Computed values

r2SCAN+rVV10 predicts that a F-43m ZnSe (110)/Pm-3m BaSnO3 (110) junction has a work of interfacial separation of 1.18 J/m², a shortest film–substrate distance of 1.99 Å and a potential step due to the interface dipole of 1.32 eV.
r2SCAN+rVV10 predicts that a P2_1/c La2Si2O7 (011)/F-43m SiGe (110) junction has a work of interfacial separation of 0.773 J/m², a shortest film–substrate distance of 1.70 Å and a potential step due to the interface dipole of -2.27 eV.
r2SCAN+rVV10 gives Cu (111) in contact with SnO2 (100) (rutile structure) (remark: this method failed a lab check: a work of adhesion's change between two substrates) a work of separation (WoS) of 1.30 J/m², an effective work of adhesion min(W_sep, 2γ_metal) of 1.30 J/m² and a Young's contact angle of 107 °.
r2SCAN+rVV10 gives a P-4m2 Ga2AsP (100) [zincblende (110)]/F-43m GaP (110) junction a work of interfacial separation of 2.13 J/m², a shortest film–substrate distance of 2.34 Å and a potential step due to the interface dipole of -0.0299 eV.
r2SCAN+rVV10 gives P-3m1 CaO2H2(0001) on Fm-3m HfO2(111) a work of interfacial separation of 0.488 J/m², a shortest film–substrate distance of 1.70 Å and a potential step due to the interface dipole of -1.65 eV.
r2SCAN+rVV10 predicts that a Fm-3m Mg2Si (110)/Pm-3m CsBr (110) junction has a work of interfacial separation of 0.498 J/m², a shortest film–substrate distance of 3.15 Å and a potential step due to the interface dipole of 2.42 eV.
r2SCAN+rVV10 predicts that P-6m2 MoC(10-10) on P63mc AlN(10-10), fit 2 (remark: this method failed a lab check: work of separation) has a work of interfacial separation of 2.16 J/m².
r2SCAN+rVV10 predicts that a Fm-3m TiC (100)/Im-3m Fe (100) junction has a work of interfacial separation of 3.16 J/m², a shortest film–substrate distance of 1.99 Å and a Φ(TiC) − Φ(Fe) of 0.868 eV.
r2SCAN+rVV10 gives Fm-3m NbC(100) on Cmcm NbB(010) a work of interfacial separation of 5.75 J/m², a shortest film–substrate distance of 2.09 Å and a Φ(NbC) − Φ(NbB) of -0.292 eV.
r2SCAN+rVV10 gives a Fm-3m Ni (110)/P6_3mc AlN (11-20) junction, lattice match 3 (remark: this method failed a lab check: work of separation) a work of interfacial separation of 2.42 J/m².
r2SCAN+rVV10 gives P-3m1 HfS2(0001) on Imma Zn2SnO4(101) [spinel (111)] a work of interfacial separation of 0.623 J/m², a shortest film–substrate distance of 2.19 Å and a potential step due to the interface dipole of 0.273 eV.
r2SCAN+rVV10 gives Pnma SrHfO3(001) on P4mm BaTiO3(110), fit 2 a work of interfacial separation of 3.07 J/m², a shortest film–substrate distance of 1.96 Å and a potential step due to the interface dipole of 0.166 eV.
r2SCAN+rVV10 predicts that Fm-3m KCl(110) on Pnma SrGd2O4(001), fit 2 has a work of interfacial separation of 0.513 J/m², a shortest film–substrate distance of 2.60 Å and a potential step due to the interface dipole of -0.724 eV.
r2SCAN+rVV10 predicts that an I-42d CuBSe2 (110)/Cmce FeSi2 (010) junction has a work of interfacial separation of 1.06 J/m², a shortest film–substrate distance of 2.06 Å and a potential step due to the interface dipole of 0.142 eV.
r2SCAN+rVV10 gives a Pna2_1 MgGeN2 (010)/Pca2_1 Bi2MoO6 (100) junction a work of interfacial separation of 1.98 J/m², a shortest film–substrate distance of 1.82 Å and a potential step due to the interface dipole of -1.01 eV.
r2SCAN+rVV10 gives a Fm-3m PtIn2 (111)/Fm-3m CaS (100) junction (remark: this method failed a lab check: work of separation) a work of interfacial separation of 0.771 J/m².
r2SCAN+rVV10 predicts that a Fm-3m Au (111)/Fm-3m SrS (100) junction, lattice match 2 (remark: this method failed a lab check: work of separation) has a work of interfacial separation of 0.840 J/m².
r2SCAN+rVV10 gives an Im-3m W (100)/I4/mmm WSi2 (001) junction, lattice match 3 a work of interfacial separation of 6.00 J/m², a shortest film–substrate distance of 2.43 Å and a Φ(W) − Φ(WSi2) of -0.412 eV.
r2SCAN+rVV10 gives Fm-3m CaS(100) on I4/mcm AgAuF4(100) a work of interfacial separation of 0.843 J/m², a shortest film–substrate distance of 2.29 Å and a potential step due to the interface dipole of -1.26 eV.
r2SCAN+rVV10 predicts that a F-43m InP (110)/P4_2/mnm MgH2 (110) junction has a work of interfacial separation of 0.486 J/m², a shortest film–substrate distance of 1.45 Å and a potential step due to the interface dipole of 0.646 eV.
r2SCAN+rVV10 predicts that a Fm-3m LiI (100)/Pnnm FeAs2 (101) junction has a work of interfacial separation of 0.350 J/m², a shortest film–substrate distance of 2.72 Å and a potential step due to the interface dipole of -1.10 eV.
r2SCAN+rVV10 gives a Fm-3m KF (100)/Fd-3m MgIn2S4 (100) junction a work of interfacial separation of 0.268 J/m², a shortest film–substrate distance of 2.19 Å and a potential step due to the interface dipole of -2.15 eV.
r2SCAN+rVV10 predicts that a Pnma SrY2O4 (100)/P4_2/mnm TiO2 (110) junction has a work of interfacial separation of 0.859 J/m², a shortest film–substrate distance of 1.78 Å and a potential step due to the interface dipole of -2.50 eV.
r2SCAN+rVV10 gives P42/mnm GeO2(100) on I4/mmm Sr2ZnN2(001) a work of interfacial separation of 0.884 J/m², a shortest film–substrate distance of 2.57 Å and a potential step due to the interface dipole of 3.37 eV.